Computed values

compound	case	functional	remark	result
baddeleyite-type hafnium(IV) oxide	Al_Hf-Lu_Hf associate, charge -1, spin 1/2, about C1 symmetry, nucleus: Hf with 7 O at 2.02 to 2.30 Å, 2.14 Å from the atom with the most spin	DD-PBE0 on HSE06 geometries	this charge is never the stable one; the isotropic part lacks core polarization	Hf-177 isotropic HFCC -22.3 MHz; dipolar ¹⁷⁷Hf hyperfine coupling constant T (A∥ = a_iso + 2T) 0.91 MHz
alpha-cristobalite SiO₂ (101) surface carrying 4.9 × 10¹⁴ single silanols/cm²	band of the O-H stretch of OH bonded to Si (one mode per cell) at the reacting site before the step In-O-H* + HfCl4 → In-O-HfCl3* + HCl (earlier: InMe3 binds at O-H and loses Me as CH4, then H2O replaces the grafted group's Me with OH, releasing CH4 (twice)), computational cell 1.6 nm² in area	PBEsol	not checked against measurements; rough, from few k-points	IR intensity per cell summed over both in-plane directions 410 km/mol